{"compound": "amorphous multicomponent oxide with In, Ga and Zn cations in a mole ratio of 1:2:1", "system": "O atom (bonded to 1 In, 1 Ga and 1 Zn; to 2 In, 1 Ga and 1 Zn without the defect; 3.02 Å from the defect) at interstitial H (charge -1; as a hydroxyl; nearest metals Zn at 2.3 Å, Zn at 2.4 Å, Zn at 2.6 Å, Ga at 2.8 Å and Ga at 3.5 Å)", "method": "r2SCAN", "remark": "such values missed their lab check; a learned potential made the glass; metals trap two of the electrons, and in HSE06 such forms are almost never as stable as charge +1; includes a lasting rearrangement of the glass", "¹⁷O NMR quadrupolar coupling parameter C_Q [MHz]": 4.64, "asymmetry ηQ of the quadrupole coupling tensor": 0.48}
{"compound": "amorphous indium gallium oxide with an atomic In:Ga ratio of 1:5", "system": "O atom (bonded to 3 Ga at 1.86 to 1.91 Å) (the lower in coupling of 2 such), pristine structure from quench run 8", "method": "LAK on r2SCAN geometries", "remark": "such values missed their lab check; a learned potential made the glass", "¹⁷O NMR quadrupolar coupling parameter C_Q [MHz]": 4.80}
{"compound": "amorphous multicomponent oxide with In, Ga and Zn cations in a mole ratio of 2:1:3", "system": "O atom (bonded to 3 In and 1 Zn; 2.94 Å from the defect) at interstitial H (charge -1; as H on metal; nearest metals In at 1.8 Å, Zn at 2.4 Å, Zn at 2.5 Å, In at 2.8 Å and Zn at 3.0 Å)", "method": "LAK on r2SCAN geometries", "remark": "such values missed their lab check; a learned potential made the glass; usually not the lowest form at this charge", "¹⁷O NMR quadrupolar coupling parameter C_Q [MHz]": 3.09}
{"compound": "amorphous In-Ga-Zn oxide (In:Ga:Zn = 1:1:2)", "system": "O atom (bonded to 1 In, 2 Ga and 1 Zn; to 1 In and 2 Ga without the defect; 3.40 Å from the defect) at an O vacancy holding one H (charge -1; as H on metal; the missing O was bonded to 1 In, 1 Ga and 2 Zn; nearest metals In at 1.7 Å, Zn at 2.1 Å, Zn at 2.2 Å, Ga at 2.6 Å and Ga at 3.5 Å)", "method": "LAK on r2SCAN geometries", "remark": "such values missed their lab check; a learned potential made the glass; metals trap two of the electrons, and in HSE06 such forms are almost never as stable as charge +1", "¹⁷O NMR quadrupolar coupling parameter C_Q [MHz]": 2.79}
{"compound": "amorphous gallium zinc oxide with an atomic Ga:Zn ratio of 5:1", "system": "O atom (bonded to 3 Ga; 2.32 Å from the defect) at an O vacancy (charge +2; the missing O was bonded to 4 Ga; nearest metals Ga at 2.0 Å, Ga at 2.1 Å, Ga at 2.3 Å, Ga at 2.4 Å and Ga at 3.6 Å)", "method": "LAK on r2SCAN geometries", "remark": "such values missed their lab check; a learned potential made the glass", "¹⁷O NMR quadrupolar coupling parameter C_Q [MHz]": 6.19}
{"compound": "amorphous In-Ga-Zn oxide (In:Ga:Zn = 4:1:1)", "system": "O atom (bonded to 4 In; 2.80 Å from the defect) at an O vacancy holding two H (charge 0; as two H on metals; the missing O was bonded to 4 In; nearest metals In at 2.1 Å, In at 2.2 Å, In at 2.3 Å, In at 2.4 Å and Ga at 3.2 Å)", "method": "HSE06 on r2SCAN geometries", "remark": "such values missed their lab check; a learned potential made the glass; the sign means little, as η is near 1", "¹⁷O NMR quadrupolar coupling parameter C_Q [MHz]": -2.93}
{"compound": "amorphous indium zinc oxide with an atomic In:Zn ratio of 5:1", "system": "O atom (bonded to 3 In; 2.82 Å from the defect) at interstitial H (charge -1; as H on metal; nearest metals In at 1.8 Å, In at 1.9 Å, Zn at 2.2 Å, Zn at 3.5 Å and In at 3.5 Å)", "method": "LAK on r2SCAN geometries", "remark": "such values missed their lab check; a learned potential made the glass; usually not the lowest form at this charge", "¹⁷O NMR quadrupolar coupling parameter C_Q [MHz]": 3.23}
{"compound": "amorphous multicomponent oxide with In, Ga and Zn cations in a mole ratio of 2:1:2", "system": "O atom (bonded to 2 In and 2 Zn; 3.15 Å from the defect) at an O vacancy with one H 2.1 Å away (charge -1; as H on metal; the missing O was bonded to 3 In and 1 Zn; the metals nearest to the vacant site are Zn at 1.7 Å, In at 1.7 Å, In at 2.1 Å, In at 2.6 Å and Zn at 3.6 Å)", "method": "HSE06 on r2SCAN geometries", "remark": "such values missed their lab check; a learned potential made the glass; it may ionize in a larger cell; metals trap two of the electrons, and in HSE06 such forms are almost never as stable as charge +1", "¹⁷O NMR quadrupolar coupling parameter C_Q [MHz]": -2.19}